Formula	Symmetry	Case	Method	Result
monoclinic Ni5Sb2	C2/m, No. 12	-	r2SCAN	net spin moment 0.00 μB per atom
tetragonal RbCaCl2F	P4/mmm, No. 123	-	r2SCAN	atomic volume 26.2 Å3/atom
rhombohedral KLa2Cu2As3	R3m, No. 160	-	r2SCAN	E_form -1.05 eV/atom
tetragonal strontium copper tellurate	I4/m, No. 87	-	HSE06	calculated Eg (direct) 3.70 eV; mass density 6.12 g/cm^3
tetragonal Cs3MgH5	I4/mcm, No. 140	-	PBE	calculated Eg (direct) 2.63 eV
rhombohedral RbGeF3	R3c, No. 161	-	PBEsol	atomic volume 19.8 Å3/atom
tetragonal BaMgPb	P4/nmm, No. 129	-	PBE	mass density 5.87 g/cm^3; energy relative to competing phases -96 meV per atom; E_coh 2.61 eV/atom; total DOS at the Fermi energy 0.12 per eV per atom
BaMgAu	P-62m	-	PBE	E_form -0.56 eV/atom
rhombohedral Ta2CCl2	R-3m, No. 166	-	r2SCAN	E_form -1.09 eV/atom
hexagonal HfIrBe	P-62m, No. 189	-	r2SCAN	mass density 13.96 g/cm^3; energy relative to competing phases 229 meV per atom; E_coh 6.42 eV/atom; total DOS at the Fermi energy 0.67 per eV per atom
NaLuSe2	R-3m	-	HSEsol	E_form -1.89 eV/atom
monoclinic Ra2BaPoO6	C2/m, No. 12	-	r2SCAN	mass density 7.96 g/cm^3; E_coh 4.63 eV/atom
orthorhombic Zr3V5N4	Pmm2, No. 25	non-spin-polarized	PBE	calculated E_gap 0.00 eV
trigonal Eu2SBr2	P-3m1, No. 164	-	r²SCAN+U, with Eu²⁺ and U = 5 eV	position of the lowest unoccupied 4f level (r2SCAN+U) 11.4 eV; position of the highest occupied 4f level (r2SCAN+U) 1.1 eV
tetragonal Ag2InAlSe4	I-4, No. 82	-	HSE06	calculated E_gap 1.61 eV
monoclinic MnO(OH)·H2O	P21, No. 4	-	r²SCAN+rVV10	largest atomic magnetic moment 3.21 μB; saturation magnetic polarisation Js 0.00 T; lowest energy among non-FM spin configurations, referenced to FM -66 meV per magnetic atom